Computed values

compound & symmetry & functional & electronic DOS in a window of about ±0.4 eV centered on the Fermi energy [states/eV per atom] \\
\hline
Hf2Zr2Ni7Ge6 & Fmmm & DFT-PBEsol & 0.747 \\